With HSE06 on r2SCAN geometries (VASP), we obtain for interstitial lithium at a coherent (111) twin boundary in BAs [F4̄3m, No. 216] (rotation-related twin domains, q = +1, E − E_bulk, with E_bulk at its most stable bulk site on the polar boundary's lower-energy side) (remark: not checked against measurements; uncertain by about 0.005 eV from the potential step across the fault) a relative defect energy ΔE at a site neighbouring 4 B, 2.4 Å from the fault mid-plane on the cation-face side of 0.019 eV and a relative defect energy ΔE at a site neighbouring 4 B, 3.1 Å from the fault mid-plane on the anion-face side of -0.002 eV.
With r2SCAN+rVV10//rev-vdW-DF2, we obtain for the reaction CCH2CHCCCHCHC* → CCHCHCCCHCHC* + H* on Ir(100) (remark: the same calculation in rev-vdW-DF2 missed its lab check) an energy barrier for the surface reaction from the adsorbed initial state of 0.78 eV.
With optB88-vdW on rev-vdW-DF2 geometries, we obtain for an ordered monolayer of the amine C12H27N (R-NH2 → RNH2*, R = dodecyl) on uncoated rutile-phase TiO₂(110) (remark: not checked against measurements; sensitive to the slab's thickness; a small difference, which magnifies errors) a ΔE_rxn per additional molecule for a coverage change from 2.61 to 3.49 nm⁻² (exothermic if negative) of -2.0 eV.
With r2SCAN meta-GGA, we obtain for an In atom (bonded to 6 O; 3.89 Å from the defect) at an O vacancy with one H 2.5 Å away (charge -1; as H on metal; the missing O was bonded to 3 In; the metals nearest to the vacant site are In at 1.6 Å, In at 1.9 Å, In at 2.2 Å, Ga at 3.2 Å and In at 3.5 Å) in amorphous oxide of In and Ga in the atomic ratio 1:1 (remark: such values missed their lab check, which had only other elements; a learned potential made the glass; metals trap two of the electrons, and in HSE06 such forms are almost never as stable as charge +1) a ¹¹⁵In quadrupole coupling C_Q (eQV_zz/h) of -172 MHz and an electric field gradient asymmetry parameter of 0.79.
Calculations on gaseous GeCl3(NiPr2) (name: trichloro(diisopropylamino)germane) with binary-encounter-Bethe (BEB) theory on G0W0 levels//ωB97X-D3(BJ) (remark: not checked against measurements) yield a σ_ion (total, electron impact, 10 eV) of 0.138 Å², a σ_ion (total, electron impact, 12 eV) of 0.563 Å², a σ_ion (total, electron impact, 15 eV) of 3.88 Å², a σ_ion (total, electron impact, 20 eV) of 11.5 Å², a σ_ion (total, electron impact, 30 eV) of 22.4 Å² and a σ_ion (total, electron impact, 50 eV) of 31.0 Å².
Calculations on Cu at the Σ5 (001) twist grain boundary in fcc Al (one solute atom per 0.80 nm²) with r2SCAN meta-GGA (remark: this method missed its lab check) yield a min E_seg vs. substitutional solute in bulk Al (E_seg < 0: segregation favored) of -0.28 eV.
With PBEsol on r2SCAN geometries, we obtain for interstitial Zn in TiTaN2 [I41/amd] (an ordered alloy) (remark: not checked against measurements) a solution energy of Zn relative to bulk Zn of 9.28 eV.
Calculations on the band of the antisymmetric deformation of CH3 bonded to Si (4 modes per cell) at the reacting site after the step O-H* + O-SiMe2(NMe2)* → (O)2SiMe2* + HNMe2 (earlier: SiMe2(NMe2)2 binds at O-H and loses NMe2 as HNMe2) on hydroxylated α-Al₂O₃(0001) (15.3 bridging OH/nm²) (cell covering 1.4 square nanometres) with DFT (PBEsol) (remark: not checked against measurements; the product may have lower forms) yield a surface-normal component of the infrared intensity per cell of 2.9 km/mol.
With rev-vdW-DF2, we obtain for the surface step Rh(CH₃C(O)CHC(CH₂)O)(C₂H₄)₂* → Rh(C₂H₄)₂* + CH₃C(O)CHC(CH₂)O* on the Rh(100) surface (remark: the barrier may be too low, as DFT didn't follow the whole path; the saddle is mainly another motion than the bond's breaking) a stretched Rh-O bond length in the TS geometry (bond breaking) of 2.79 Å, a ν‡ (magnitude of the imaginary frequency, fixed slab) of 76 1/cm, a transition-state net Bader charge of the adsorbate of -0.78 e and a ZPVE correction to the forward barrier height of -0.02 eV.
Calculations on a bilayer of PtSSe (S-Pt-Se from the bottom) in AbC CbA stacking (sites lettered from the bottom, anions in capitals) with HSE06-D3(BJ) on r2SCAN+rVV10 geometries (remark: not checked against measurements; sensitive to the layer spacing, which this method didn't relax) yield a ΔE vs. AbC AcB stacking of 182.47 meV per unit cell.
Calculations on an O atom (neighbours Ga at 1.88 Å (which has 5 O), In at 2.19 Å (6 O), In at 2.22 Å (6 O), In at 2.29 Å (6 O)) in amorphous mixed oxide of indium, gallium and zinc in the atomic proportions 2:1:3 (sample 5, generated by quenching, no defect introduced, smeared by 1 eV, energy axis anchored to the peak position measured for ZnO) with r2SCAN with half a core hole (remark: such values missed their lab check; a learned potential made the glass) yield a photon energy at which the O K-edge absorption cross section first reaches 0.25 Mb of 531.92 eV, an O K-edge XAS centroid (528–548 eV) of 538.82 eV, a photon energy of the 1st of 3 absorption maxima at the oxygen K edge of 534.3 eV, an E_peak (O K-edge XAS, 2nd of 3 peaks) of 537.1 eV and a hν at O K-edge XAS peak 3 of 3 of 540.2 eV.
Calculations on interstitial H in amorphous In-Hf oxide (In:Hf = 5:1) (155-atom sample no. 5, Fermi level at the conduction band minimum, against ½H2) with HSE06 hybrid DFT (remark: a learned potential made the glass; the activation energy is too high, to judge by measurements on In-Ga-Zn oxides) yield a sum of the lowest formation energy and the long-range migration barrier, charge +1 of 0.19 eV.
With r2SCAN+rVV10, we obtain for the band of the O-H stretch of weakly hydrogen-bonded OH bonded to Si (one mode per cell) at the reacting site before the step O-MoCl4* + H2O → O-MoCl3(OH)* + HCl (earlier: MoCl5 binds at O-H and loses Cl as HCl) on α-cristobalite SiO2(101) with 4.9 single silanols per nm² (1.6 nm² cell) (remark: such values missed their lab check in r2SCAN+rVV10; rough for a hydrogen-bonded group) a fundamental frequency in the Morse oscillator model of 3497 1/cm.
Calculations on interstitial H near the interface of monoclinic ZrO2(001) on amorphous SiO2 (6.8 Å into the amorphous SiO2 from interface 2, bonded to 1 O at charge +1, bonded to 1 Si at charge -1) with HSE06 hybrid DFT (remark: one site in one model; this method missed its lab check) yield an isotropic H-1 hyperfine coupling constant of the atom with the largest spin density, charge state 0 of 1459.3 MHz.
With r2SCAN ΔSCF on r2SCAN+rVV10 geometries, we obtain for an N atom (in C4H12NSi; bonded to 2 C and Si) of the adsorbed product of the step Ge-H* + SiH2(NEt2)2 → Ge-SiH2(NEt2)* + HNEt2 on Ge(100)-(2×1) with the dangling bond of every dimer atom saturated by one H (coverage = 0.78/nm2) (remark: its lab check passed, but had no case like this; the product may have lower forms) an EB(N 1s) (adsorbate-free surface E_vac = 0, calibrated to one experimental line) of 402.83 eV.
With PBEsol ΔSCF on r2SCAN+rVV10 geometries, we obtain for a Cl atom (bonded to Zr, and to 2 Co of the surface; one of 2 alike) of intact adsorbed ZrCl4 on bare Co(0001) slab (coverage = 1.19/nm2) (remark: not checked against measurements) a ΔBE(Cl 2p3/2) vs. Cl bonded to Zr in ZrCl₄(g) (adsorbate-free surface work function Φ added) of -1.96 eV.
With RPBE//r2SCAN+rVV10, we obtain for the reaction O-H* + Sn(tBu)(NMe2)3 → O-Sn(tBu)(NMe2)2* + HNMe2 (first ligand exchange) on hydroxylated rutile SnO₂ (110) surface with terminal and bridging OH densities of 4.7 and 4.7 nm⁻² respectively (cell cross-section 1.29 nm² parallel to the surface) (remark: not checked against measurements; sensitive to the slab's thickness) an adsorption energy of the reactant before it reacts (negative values mean binding) of 0.42 eV, a reaction energy after desorption of the gaseous product, relative to the separated reactants of 0.02 eV, an energy of the separated products relative to the separated reactants, at the best site found of -0.01 eV, a reaction energy ΔE, separated reactants → adsorbed products (before desorption) of 0.40 eV and a desorption energy of the gaseous product of -0.38 eV.
Calculations on an O atom (bonded to 1 In and 3 Zn at 1.93 to 2.23 Å) in amorphous In-Zn oxide (In:Zn = 1:5) (defect-free, quenched sample 5) with LAK on r2SCAN geometries (remark: such values missed their lab check; a learned potential made the glass) yield a ¹⁷O NMR quadrupolar coupling parameter C_Q of 1.72 MHz.
With r2SCAN meta-GGA, we obtain for yttrium-site antimony (Sb(Y)) in cubic Y₂O₃ [Ia3̄, No. 206] (Y site with 6 O ligands, mean bond length 2.28 Å, net spin moment 0 μB when the charge is 0 and 1 μB when it is -1, metastable geometry at charge 0) (remark: one charge is never the lowest (negative U); one vibration describes it poorly; the host also self-traps holes; such barriers missed their lab check, and real ones can be far lower) a classical hole capture barrier at charge -1 from the configuration coordinate diagram of 1.47 eV.
With PBEsol on r2SCAN geometries, we obtain for Sb migration by the vacancy mechanism in Re [P63/mmc] (on Re's site, paired with a vacancy of Re) (remark: the same calculation in r2SCAN missed its lab check on differences between solutes) an intrinsic diffusion activation energy (equilibrium vacancies) of 4.95 eV and an activation energy of diffusion at a fixed vacancy concentration of 1.46 eV.
With r2SCAN meta-GGA, we obtain for gallium-site rhenium (Re(Ga)) in zinc-blende GaP (charge state 0) (remark: such values missed their lab check, which had only other elements; one k-point can split like atoms by about 0.3 eV) an initial-state P 2p core-level shift (CLS) in binding energy vs. pristine bulk, mean over 4 atoms 2.3 Å from the defect centre of 0.09 eV, an initial-state Ga 2p BE shift vs. pristine bulk (one atom, 3.8 Å from defect center) of -0.04 eV and an initial-state Ga 2p core-level shift (CLS) in binding energy vs. pristine bulk, mean over 11 atoms 3.9 Å from the defect centre of -0.04 eV.
With ωB97X-D3(BJ), we obtain for gaseous AsMe2(OSiMe3)⁻ (doublet, in loosely held pieces, anion of: dimethyl(trimethylsiloxy)arsine) (remark: the ion is at best metastable) an As-C distance (min.) of 1.963 Å and a d(As–O) of 2.603 Å.
With optB88-vdW//rev-vdW-DF2, we obtain for the reaction Si₃H₈* → SiH₃SiH₂SiH₂* + H* on Ru/Si-terminated CsCl-type RuSi(110) with 2.1 trimethylenemethane (tmm) per nm² preadsorbed (0.97 nm² cell, tmm: trimethylenemethane) (remark: not checked against measurements; an adsorbate has partly split; it may split as it lands; the surface itself rearranges) a surface reaction energy ΔE, each adsorbate in its own cell of -0.26 eV.
With r2SCAN+rVV10//rev-vdW-DF2, we obtain for adsorbed AlH(CH₃)₂ splitting into adsorbed AlH(CH₃) and adsorbed CH₃ on the Al-terminated (100) facet of RuAl, precovered with 11.2 CO nm⁻² (1.07 nm² of surface per periodic cell) (remark: the same calculation in rev-vdW-DF2 missed its lab check on clean surfaces' barriers; the layer rearranges into a higher form than its reference, and a lower one may exist; an adsorbed state may be short-lived; the barrier may be too low, as DFT didn't follow the whole path) an activation barrier for the back reaction starting from separately adsorbed products of 1.14 eV.